First-principles data

Ta at the Σ5 symmetric tilt grain boundary on the (210) plane with [001] tilt axis in fcc Ir, on an Ir site at a distance of 1.9 Å from the grain boundary plane, 1 solute atom per 0.83 nm² of boundary by r2SCAN (remark: this method missed its lab check) → E_seg relative to a substitutional site in bulk Ir (negative if bound) -0.05 eV